Simulation summary

Calculations on the reaction O-SiCl3* + H2O2 → O-SiCl2(OOH)* + HCl (co-reactant's ligand exchange; following O-H* + SiCl4 → O-SiCl3* + HCl; the grafted Si is bonded to one O of the surface) on SiO2(101) (α-cristobalite, 4.9 single silanols/nm²) (computational cell spanning 1.63 nm^2) with transition-state theory on HSE06-D3(BJ)//r2SCAN+rVV10 with a CCSD(T) cluster correction (remark: r2SCAN+rVV10 missed its lab check on barriers) yield a lg(r/s⁻¹) per vacant site for reaction from the gas phase at 100 °C and 1 Torr of -6.4, a lg(r/s⁻¹) per vacant site for reaction from the gas phase at 200 °C and 1 Torr of -5.1, a lg(r/s⁻¹) per vacant site for reaction from the gas phase at 300 °C and 1 Torr of -4.3, a lg(r/s⁻¹) per vacant site for reaction from the gas phase at 400 °C and 1 Torr of -3.7, a log10(kf/s⁻¹) at 100 °C starting from the adsorbed pre-reaction complex of -2.7 and a log10(kf/s⁻¹) at 200 °C starting from the adsorbed pre-reaction complex of 0.1. Calculations on the reaction AsH3(g) + Cl* → AsH2* + HCl(g) (exchange with a surface group; the molecule's H atom bonds to the surface group's Cl atom, and the rest of the molecule stays on the surface) at a surface In atom on otherwise clean InP(111)A-2×2 (a neighbouring P bears H, 1.80 nm² cell) with transition-state theory on r2SCAN+rVV10 (remark: not checked against measurements; the barrier may be largely the molecule's release from another site; the products lie above the transition state; the saddle may be that of another motion) yield a log rate (base 10, s⁻¹ per free site) with the gas at 1 Torr as the initial state, at 400 °C of -1.5, a log rate (base 10, s⁻¹ per free site) with the gas at 1 Torr as the initial state, at 550 °C of -0.6, a log rate (base 10, s⁻¹ per free site) with the gas at 1 Torr as the initial state, at 700 °C of 0.1, a lg(k/s⁻¹), adsorbed state → TS, at 400 °C of 4.7, a lg(k/s⁻¹), adsorbed state → TS, at 550 °C of 6.2 and a lg(k/s⁻¹), adsorbed state → TS, at 700 °C of 7.3. Calculations on the etch step Cl2(g) → Cl (on the site's neighbour Si and the site's own Sn) + Cl (on the site's own Sn), with the surface's Si-Sn (the named bond) parted (the first reaction of Cl2 near the Sn-Si back bond of (*Si)2SnCl2; once the site has reacted with 1 Cl2; Sn in place of the reacting Si atom) on silicon (100) surface in the 2×1 reconstruction with one chlorine atom at each end of every dimer (lateral cell size: 1.18 nm²) with transition-state theory on RPBE//r2SCAN+rVV10 (remark: r2SCAN+rVV10 missed its lab check on barriers; a higher saddle may lie on the way; another bond may react more easily; includes the strain of a crowded layer) yield a log10 of the rate of passage through the TS in s⁻¹ per free site from the gas-phase reactant at 1 Torr and 25 °C of -25.1, a log10 of the rate of passage through the TS in s⁻¹ per free site from the gas-phase reactant at 1 Torr and 250 °C of -13.3 and a log10 of the rate of passage through the TS in s⁻¹ per free site from the gas-phase reactant at 1 Torr and 600 °C of -6.9. Calculations on the reaction H2(g) + C2H5* → H* + C2H6(g) (exchange with a surface group; the molecule's H atom bonds to the surface group's C atom, and the rest of the molecule stays on the surface) at a surface In atom on otherwise clean InN(10-10) (a neighbouring N bears H, 1.61 nm² cell) with transition-state theory on HSE06-D3(BJ)//r2SCAN+rVV10 (remark: not checked against measurements) yield a log rate (base 10, s⁻¹ per free site) with the gas at 1 Torr as the initial state, at 400 °C of -3.6, a log rate (base 10, s⁻¹ per free site) with the gas at 1 Torr as the initial state, at 550 °C of -2.3 and a log rate (base 10, s⁻¹ per free site) with the gas at 1 Torr as the initial state, at 700 °C of -1.3. Calculations on the etch step (*Ge)(*Si)(*SiH)GeH + HF(g) → (*Ge)(*SiH)GeHF + *SiH (HF breaking the Ge-Si back bond) on Si0.5Ge0.5(100)-(2×1), with one H on each dimer atom (at the Ge that starts bonded to H at 1.54, Si at 2.40, Si at 2.46 and Ge at 2.44 Å, whose 2.40 Å bond breaks, 1.22 nm² cell) with transition-state theory on rev-vdW-DF2//r2SCAN+rVV10 (remark: r2SCAN+rVV10 missed its lab check on barriers; one random arrangement of the alloy) yield a log10 of the rate of passage through the TS in s⁻¹ per free site from the gas-phase reactant at 1 Torr and 25 °C of -21.3, a log10 of the rate of passage through the TS in s⁻¹ per free site from the gas-phase reactant at 1 Torr and 250 °C of -10.7, a log10 of the rate of passage through the TS in s⁻¹ per free site from the gas-phase reactant at 1 Torr and 600 °C of -5.0, a log₁₀[k(25 °C)/s⁻¹] for reaction from the adsorbed complex of -15.3 and a log₁₀[k(250 °C)/s⁻¹] for reaction from the adsorbed complex of -3.7. Calculations on the etch step (*Ge)2(*GeI)GeI + H2O(g) → (*Ge)2(*GeI)Ge(OH) + HI(g) (H2O replacing I) on germanium (100) surface in the 2×1 reconstruction with one iodine atom at each end of every dimer (lateral cell size: 1.28 nm²) with transition-state theory on HSE06-D3(BJ)//r2SCAN+rVV10 (remark: r2SCAN+rVV10 missed its lab check on barriers) yield a log10 of the rate of passage through the TS in s⁻¹ per free site from the gas-phase reactant at 1 Torr and 25 °C of -14.3, a log10 of the rate of passage through the TS in s⁻¹ per free site from the gas-phase reactant at 1 Torr and 250 °C of -7.5, a log10 of the rate of passage through the TS in s⁻¹ per free site from the gas-phase reactant at 1 Torr and 600 °C of -3.8, a log₁₀[k(25 °C)/s⁻¹] for reaction from the adsorbed complex of -8.3, a log₁₀[k(250 °C)/s⁻¹] for reaction from the adsorbed complex of 0.3 and a log₁₀[k(600 °C)/s⁻¹] for reaction from the adsorbed complex of 4.8. Calculations on the ligand transfer F* + HBr → Br* + HF, which hands Br to a top Zr atom (originally bonded to 6 F) on β-ZrF4(100) slab (in-plane supercell area: 1.54 nm2) with transition-state theory on r2SCAN+rVV10 (remark: this method missed its lab check on barriers; a barrierless path may exist; the products lie above the transition state) yield a lg(r/s⁻¹) per free surface site at 150 °C, starting from the gas at a pressure of 1 Torr of 2.7, a lg(r/s⁻¹) per free surface site at 250 °C, starting from the gas at a pressure of 1 Torr of 2.6, a lg(r/s⁻¹) per free surface site at 350 °C, starting from the gas at a pressure of 1 Torr of 2.5, a log10 of the rate coefficient in s⁻¹ for crossing the activation barrier from the adsorbed state, 150 °C of 6.3, a log10 of the rate coefficient in s⁻¹ for crossing the activation barrier from the adsorbed state, 250 °C of 7.5 and a log10 of the rate coefficient in s⁻¹ for crossing the activation barrier from the adsorbed state, 350 °C of 8.3. With transition-state theory on r2SCAN+rVV10, we obtain for the etch step (*N)3SiF + CH3F(g) → (*N)2SiF2 + *N(CH3) (CH3F breaking the Si-N back bond) on a-Si3N4 slab carrying 4.3 F and 4.3 NH per nm² of surface (Si site with initial bond lengths Si-F 1.58 Å and Si-N 1.73, 1.77, 1.80 Å, breaking the 1.80 Å bond, 1.16 nm² cell) (remark: this method missed its lab check on barriers; a lower path may exist; a structure isn't fully relaxed; its edge-sharing tetrahedra may be unusually reactive; one patch of a glass that a learned potential made; one site of one small amorphous model; the surface is metastable, as it has a lower form) a log10 of the rate of passage through the TS in s⁻¹ per free site from the gas-phase reactant at 1 Torr and 25 °C of -29.5, a log10 of the rate of passage through the TS in s⁻¹ per free site from the gas-phase reactant at 1 Torr and 250 °C of -15.5, a log10 of the rate of passage through the TS in s⁻¹ per free site from the gas-phase reactant at 1 Torr and 600 °C of -7.9, a log₁₀[k(25 °C)/s⁻¹] for reaction from the adsorbed complex of -25.6, a log₁₀[k(250 °C)/s⁻¹] for reaction from the adsorbed complex of -9.2 and a log₁₀[k(600 °C)/s⁻¹] for reaction from the adsorbed complex of -0.5. With transition-state theory on HSE06-D3(BJ)//r2SCAN+rVV10, we obtain for the reaction H(g) + Cl* → HCl(g) (abstraction by a radical) at a surface C atom on otherwise H-covered diamond(001)-2×1 (H adsorbed on a neighbouring C atom, 1.01 nm² slab cell) (remark: r2SCAN+rVV10 missed its lab check on barriers) a log rate (base 10, s⁻¹ per free site) with the gas at 1 Torr as the initial state, at 700 °C of 4.9, a log rate (base 10, s⁻¹ per free site) with the gas at 1 Torr as the initial state, at 900 °C of 5.1 and a log rate (base 10, s⁻¹ per free site) with the gas at 1 Torr as the initial state, at 1100 °C of 5.2.